## crystalline Zr3NbN4 on amorphous Al2O3
r2SCAN meta-GGA results
remark: a learned potential made the glass
vacuum work function of the electrode cleaved from the insulator: 2.336 eV
ideal work of separation with unrelaxed surfaces: 1.524 J/m^2

## a-HfO₂ with a BiRu overlayer
r2SCAN meta-GGA results
remark: a learned potential made the glass
vacuum work function of the electrode cleaved from the insulator: 4.022 eV
ideal work of separation with unrelaxed surfaces: 0.154 J/m^2